DFT results

compound & symmetry & system & theory & remark & E$_{vac}$ − E$_F$ [eV] \\
\hline
HfN$_4$Nb$_2$W(11$\bar{2}$0) & P$\bar{6}$m2, No. 187 & 5.9 Å thick film & PBEsol & - & 4.01 \\
Sr4In2Ga & - & (10-11) film, about 14 Å thick (on the ordered crystal's own axes), with La for the outermost Sr & optB88-vdW & - & 2.41 \\
Al$_3$Hf$_3$Pd$_2$Rh(10$\bar{1}$0) & P$\bar{6}$2m, No. 189 & 6.2 Å thick film & HSEsol & - & 3.76 \\
PdSeTe(010) & P2$_1$/m, No. 11 & 7.8 Å thick film & PBEsol & - & 4.74 \\
O$_4$RuY(001) & P2$_1$/c, No. 14 & 7.2 Å thick film & r2SCAN & - & 4.66 \\
BaMg$_2$Sn$_2$(100) & P4/nmm, No. 129 & 4.9 Å thick film & PBEsol & - & 3.26 \\
FeLuNO(110) & P4/mmm, No. 123 & 4.6 Å thick film & PBEsol+SOC & - & 2.98 \\
Hf$_3$S$_2$Se$_6$V & Cm, No. 8 & atomically thin sheet, 1-layer & rVV10 & - & 5.69 \\
Ni$_2$Se$_3$(10$\bar{1}$1) & R$\bar{3}$c, No. 167 & 7.5 Å thick film & PBEsol & - & 5.23 \\
η-Mn$_3$N$_2$(110) & I4/mmm, No. 139 & 7.9 Å thick film & HSEsol & not the ground state & 3.47 \\
GeSb$_2$Se$_2$Te$_2$(10$\bar{1}$1) & R$\bar{3}$m, No. 166 & 3.5 Å thick film & PBEsol & - & 4.79 \\
AuPd$_3$Sb$_6$Sn$_2$(0001) & R$\bar{3}$, No. 148 & 7.5 Å thick film & r2SCAN+SOC & doubtful: the k-mesh, or the interpolation on it, may be too coarse & 4.61 \\
Mo$_3$W$_5$(110) & P4/mmm, No. 123 & 4.4 Å thick film & r2SCAN & - & 4.51 \\
Co$_2$MgNb(110) & Fm$\bar{3}$m, No. 225 & 6.3 Å thick film & HISS & - & 4.43 \\
Ni$_5$Se$_2$Si & I4/mmm, No. 139 & atomically thin sheet, 1-layer & v2-sregTM & - & 4.72 \\
D0a Cu$_3$Ti(100) & - & 8.5 Å thick film & WC & - & 4.41 \\